First-principles data

Q: What does PBEsol give for CaMgO2 in Pmmn (+2.4% biaxial strain in the (001) plane, other dimensions held)?
A: The computed minimum direct energy gap is 3.876 eV.

In experiments on unstrained SnS2 (CdI2 type, P-3m1), the smallest direct gap is 2.88 eV (single crystal, forbidden direct transitions, optical absorption).
Q: What does HSE06+D3(BJ) give for 2H-SnS2 in P-3m1 (-1% uniaxial strain along [1-100])?
A: The computed minimum direct energy gap is 2.773 eV.

Q: What does HISS give for Li2RaSiS4 in I-42m?
A: The computed minimum direct energy gap is 4.240 eV.

Task: estimate the PBEsol result for LuTaO<sub>4</sub> in Cmc2<sub>1</sub> (in the unit cell of LaTaO<sub>4</sub>).
Answer: computed minimum direct energy gap 3.700 eV

Q: What does HSE06 give for CaSiTeO6 in P-6c2 (+3% uniaxial strain along [0001])?
A: The computed minimum direct energy gap is 5.619 eV.

Q: What does HSE06 give for Ca4PSbBr2 in P2/m (on the lattice of Ca4PAsBr2)?
A: The computed minimum direct energy gap is 1.382 eV.

Task: estimate the GW (G0W0@HSE06) result for In<sub>2</sub>Al<sub>5</sub>As<sub>6</sub>P in R3m.
Answer: computed minimum direct energy gap 2.108 eV

Q: What does revTPSS give for Na<sub>2</sub>Li<sub>2</sub>SrP<sub>2</sub> in R-3m?
A: The computed minimum direct energy gap is 1.309 eV.

Q: What does ωB97X give for ScAl3N4 in Amm2 (at 5 GPa)?
A: The computed minimum direct energy gap is 9.464 eV.

Q: What does HISS give for Sn<sub>2</sub>GeSi<sub>9</sub> in P3m1 (remark: doubtful)?
A: The computed minimum direct energy gap is 0.487 eV.

Task: estimate the HSEsol result for Si<sub>2</sub>SnGe in Cc (uniaxial strain ∥ [001]: +2%, transverse dimensions constant).
Answer: computed minimum direct energy gap 0.986 eV, E<sub>strain</sub> 4.484 meV per atom and uniaxial stress σ (positive in tension) 3.017 GPa

Q: What does B3LYP give for tetragonal H<sub>4</sub>NBr?
A: The computed minimum direct energy gap is 5.910 eV.

Q: What does evGW@r2SCAN give for K<sub>2</sub>Pb<sub>2</sub>S<sub>3</sub> in C2/m?
A: The computed minimum direct energy gap is 2.522 eV.

Q: What does LAK give for orthorhombic CsPbBr<sub>3</sub> (uniaxial [010] strain of +1.6%)?
A: The computed minimum direct energy gap is 3.499 eV.

Q: What does PBEsol+SOC give for LiAlF<sub>4</sub> in Cmmm?
A: The computed minimum direct energy gap is 7.614 eV.

Task: estimate the DSH result for Ga<sub>3</sub>BP<sub>4</sub> in P-4m2.
Answer: computed minimum direct energy gap 1.496 eV

Q: What does HSE06 give for CaZnBr<sub>2</sub> in R-3m (in the unit cell of CaHgBr<sub>2</sub>)?
A: The computed minimum direct energy gap is 3.374 eV.

Q: What does HSE06+D3(BJ) give for ZrSn<sub>3</sub>S<sub>7</sub>Se in P3m1?
A: The computed minimum direct energy gap is 1.824 eV, the harmonic mean of the directional hole effective masses is 0.550 mₑ, the Voigt–Reuss–Hill shear modulus is 28.20 GPa, the Hill-averaged Young's modulus is 69.50 GPa, the elastic modulus C<sub>11</sub> is 144.1 GPa and the elastic modulus C<sub>12</sub> is 35.68 GPa.

Q: What does r2SCAN+D3(BJ) give for CdMg4SSe4 in I-4m2?
A: The computed minimum direct energy gap is 2.645 eV.

Q: What does r2SCAN give for N<sub>2</sub>O in Pnma (pressurized to 1 GPa)?
A: The computed minimum direct energy gap is 6.439 eV.

Q: What does HSE06 give for Ga<sub>3</sub>In<sub>2</sub>As<sub>4</sub>Sb in Imm2?
A: The computed minimum direct energy gap is 0.333 eV and the harmonic mean of the directional hole effective masses is 0.071 mₑ.

Q: What does HSE06 give for SnPb<sub>3</sub>F<sub>4</sub>Br<sub>4</sub> in Cm (uniaxial [010] strain of +0.8%)?
A: The computed minimum direct energy gap is 3.325 eV.

Task: estimate the r2SCANh result for SnGeSi<sub>6</sub> in P-42m ((001) plane strained biaxially by -2.4%).
Answer: computed minimum direct energy gap 0.466 eV

Q: What does rMS-RPBEl give for KAgC<sub>2</sub> in P4/mmm ((110) plane strained biaxially by -2.25%)?
A: The computed minimum direct energy gap is 2.699 eV.

Task: estimate the HSE06 result for RbZnP in P4/nmm.
Answer: computed minimum direct energy gap 0.866 eV

Task: estimate the HSE06 result for PbTi2SnO6 in Amm2 (+3.6% biaxial strain in the (001) plane).
Answer: computed minimum direct energy gap 2.185 eV

Q: What does MVS give for AlNbO4 in P21/c?
A: The computed minimum direct energy gap is 2.329 eV.

Task: estimate the LDA result for γ-Ge3N4 in Fd-3m (+2% uniaxial strain along [001]).
Answer: computed minimum direct energy gap 1.956 eV

Task: estimate the HSE06 result for Al2SnS in I-42d.
Answer: computed minimum direct energy gap 1.892 eV

Task: estimate the evGW@r2SCAN result for SrCaBr<sub>4</sub> in Cmmm.
Answer: computed minimum direct energy gap 8.117 eV

Q: What does PBEsol give for BeGePAs in I212121?
A: The computed minimum direct energy gap is 0.986 eV.

Q: What does AM05 give for LiAg<sub>2</sub>Al<sub>3</sub>O<sub>6</sub> in C2/m (in the unit cell of LiAg<sub>2</sub>Ga<sub>3</sub>O<sub>6</sub>)?
A: The computed minimum direct energy gap is 1.829 eV.